DFT results

formula & space group & theory & remark & enthalpy of mixing ΔH_mix from the Pm end members HfSnS2Se2 and HfTiS2Se2 [meV/atom] \\
\hline
Hf2TiSnS4Se4 & Cm & DFT-LDA & doubtful: it includes the strain energy of another functional's geometry & 17.73 \\